First-principles data

ZnO(10-10) (wurtzite), fluorinated, 11.9 F per square nanometre, surface Zn atom (bonded to 3 F and O, and to Cl of the adsorbate; 1.3 Å below the adsorbate-free surface's top heavy atom) beside reacted AlMe2Cl (split into C2H6Al (on F, O and Zn) and Cl (on Zn)), at a coverage of 0.75/nm²
functional: PBEsol ΔSCF on r²SCAN+rVV10 geometries
remark: its lab check passed, but had no case like this; the surface is metastable, as it has a lower form; other products may be lower
Zn 2p3/2 chemical shift referenced to the substrate's own Zn 2p3/2 line: 0.52 eV